First-principles data

formula & space group & system & method & average nearest-neighbor outward relaxation at the defect site [Å] & maximum host-atom displacement [Å] \\
\hline
Ba3Nb4O12 & Im-3m & neutral Ba vacancy, 38-atom cell & r²SCAN & 0.040 & 0.049 \\
BaCaMg & I4mm & neutral Ca vacancy, 27-atom cell & r²SCAN & -0.618 & 0.621 \\
CsC & P31m & Va$_\text{Cs}^{0}$ defect (site 2 of 2), 36-atom cell & PBEsol & 0.366 & 0.644 \\
Nb$_{2}$W$_{2}$S$_{7}$Se & P1 & Se$_\text{S}^{0}$ defect (site 5 of 7), 24-atom cell & r2SCAN+D3(BJ) & 0.031 & 0.032 \\
NiZn$_{2}$Al$_{6}$ & P31m & Va$_\text{Al}^{0}$ defect (4-fold site), 27-atom cell & r²SCAN & -0.002 & 0.365 \\
Pb$_{2}$Sn$_{4}$S$_{3}$Se$_{3}$ & P3m1 & Va$_\text{S}^{0}$ defect (site 2 of 3), 36-atom cell & PBEsol & -0.092 & 0.144 \\
BaSn$_{4}$Sb$_{2}$ & R-3m & Va$_\text{Sn}^{0}$ defect (10-fold site), 28-atom cell & PBEsol & 0.039 & 0.200 \\
LiBa5Nb4O15 & R-3m & neutral O vacancy (site 1 of 3), 25-atom cell & r²SCAN & 0.064 & 0.094 \\
VHfTaC$_{3}$ & P3m1 & Va$_\text{V}^{0}$ defect (site 1 of 2), 48-atom cell & r²SCAN & 0.059 & 0.143 \\
CoAu$_{2}$CuSn$_{4}$ & P3m1 & Va$_\text{Au}^{0}$ defect (next to 1 Au, 1 Cu and 6 Sn), 32-atom cell & r²SCAN & -0.136 & 0.183 \\
Pt$_{3}$AgZn$_{2}$ & P4/mmm & Va$_\text{Ag}^{0}$ defect, 24-atom cell & r²SCAN & -0.024 & 0.042 \\
Ti2Pt9Zn & P4/mmm & neutral Pt vacancy (site 1 of 4), 24-atom cell & r²SCAN & -0.019 & 0.034 \\
AuCu$_{7}$ & Fm-3m & Cu$_\text{Au}^{0}$ defect, 32-atom cell & r²SCAN & -0.058 & 0.058 \\
SnGe2STe2 & P3m1 & neutral Te-on-S antisite, 24-atom cell & r²SCAN & 0.117 & 0.182 \\
PdNi$_{5}$Se$_{8}$ & I-4m2 & Se$_\text{Ni}^{0}$ defect (4-fold site), 28-atom cell & r²SCAN & 0.247 & 0.329 \\
K$_{2}$BaMo$_{2}$O$_{8}$ & R-3m & Ba$_\text{K}^{0}$ defect, 26-atom cell & r²SCAN & -0.052 & 0.070 \\